DFT results

| Crystal | Symmetry | Case | Method | Relative energy taking the P3m1 atomic ordering with 17% unlike-species pairs as zero [meV atom⁻¹] |
|---|---|---|---|---|
| ordered Mg₀.₅Zn₀.₅O | P3m1 | P3m1 order with 50% unlike pairs | MACE-MPA-0 (machine-learned potential) | -4.603 |